DFT results

formula, space group, system, functional, result, experiment
fcc Ru, -, (331) surface, r2SCAN, work function 4.5 eV, "Ru (hcp, P63/mmc): work function 4.8 eV (polycrystal)"
NiCN2, R-3m, (01-12) surface, the study of adsorption in HSE06+D4 (starting from r²SCAN+rVV10's structures), adsorption energy of CO by HSE06+D4 -0.46 eV, -
Pd4Pt3, C2/m, -, r2SCAN, formation energy 0.0 eV/atom, -
Zr3C2, R-3m, -, r2SCAN, shear modulus 68 GPa; Young's modulus 176 GPa, -
La3CrTi3O12, Pm, -, r²SCAN+U, magnetic moment 0.0 μB/atom, -
ScNbN2, R-3m, -, r2SCAN, volume 11 Å³/atom, -
wolframite-type MgMoO4, -, interstitial potassium atom, "r²SCAN, against HSE06's band edges", "defect's donor level, below the conduction-band bottom 0.91 eV; defect's deepest level, from the nearer band edge 0.91 eV", -
Co7InN2, Fm-3m, (210) surface, r2SCAN, surface energy 1.7 J/m2, -